DFT results

With LAK, we obtain for a neutral monovacancy (site 1 of 2) in rhombohedral Mg (R-3m, rhombohedral) (27-atom cell, from the pure elements) (remark: doubtful: it includes the strain energy of another functional's geometry) a formation enthalpy of 1.0 eV.
Calculations on a neutral O vacancy (next to 2 Ge and 1 Sn) in orthorhombic SnGeO4 (Pnc2, orthorhombic) (24-atom cell, from the pure elements) with GGA-PBEsol yield a formation enthalpy of 4.1 eV.
Calculations on a neutral Mo vacancy in hexagonal WMoN2 (P63/mmc, hexagonal) (32-atom cell, from the pure elements) with PET-OMat-S (machine-learned potential) yield a formation enthalpy of -0.3 eV.
Calculations on a neutral La-on-Al antisite in MgLaAuAl (F-43m) (32-atom cell, from the pure elements) with MACE-MPA-0 (machine-learned potential) yield a formation enthalpy of 1.1 eV.
With GGA-PBEsol, we obtain for a neutral interstitial H atom in orthorhombic Ga4PSb3 (Amm2, orthorhombic) (32-atom cell, from the pure elements) a formation enthalpy of 1.0 eV.
Calculations on a neutral B vacancy in Ga2BAs3 (P3m1) (24-atom cell, from the pure elements) with r²SCAN (remark: doubtful) yield a formation enthalpy of 0.8 eV.
Calculations on a neutral Te vacancy (site 2 of 4) in orthorhombic HfGeTe4 (Cmc21, orthorhombic) (36-atom cell, from the pure elements) with GGA-PBE (remark: doubtful: it includes the strain energy of another functional's geometry) yield a formation enthalpy of 0.1 eV.
With PET-OMat-S+D3(BJ) (machine-learned potential), we obtain for a neutral H interstitial in InGaS2 (P-6m2) (32-atom cell, from the pure elements) a formation enthalpy of 0.6 eV.
Calculations on a neutral Li vacancy in LiH (R-3m) (under -2.4% of biaxial strain in the (111) plane, 54-atom cell, H-rich) with GGA-PBEsol yield a formation enthalpy of 2.2 eV.
Calculations on a neutral Ga vacancy (next to 2 P and 2 Sb) in orthorhombic InGa2PSb2 (Imm2, orthorhombic) (30-atom cell, from the pure elements) with SevenNet-l3i5 (machine-learned potential) yield a formation enthalpy of 1.6 eV.
With r2SCAN+rVV10, we obtain for a neutral interstitial Cu atom in hexagonal TaMoSe4 (P-6m2, hexagonal) (24-atom cell, from the pure elements) a formation enthalpy of 0.1 eV.
With r²SCAN, we obtain for a neutral In self-interstitial in rhombohedral InAlO3 (R3m, rhombohedral) (35-atom cell, from the pure elements) (remark: doubtful: it includes the strain energy of another functional's geometry) a formation enthalpy of 5.1 eV.
Calculations on a neutral monovacancy in Pt (27-atom cell, from the pure elements) with SevenNet-0 (machine-learned potential) yield a formation enthalpy of 0.8 eV. Experiment gives Pt (Fm-3m) a vacancy formation energy of 34.3 kcal/mol.
Calculations on a neutral O vacancy (next to 1 Mg and 3 Zn) in MgCdZn4O6 (Pmm2) (24-atom cell, from the pure elements) with PBEsol+D3(BJ) (remark: doubtful: it includes the strain energy of another functional's geometry) yield a formation enthalpy of 4.7 eV.
Calculations on a neutral N vacancy in Hf2Zr2C3N (R-3m) (32-atom cell, from the pure elements) with GGA-PBEsol yield a formation enthalpy of 3.5 eV.
Calculations on a neutral W vacancy in delta-WN (P-6m2, hexagonal) (36-atom cell, W-rich) with SevenNet-0 (machine-learned potential) yield a formation enthalpy of -0.6 eV.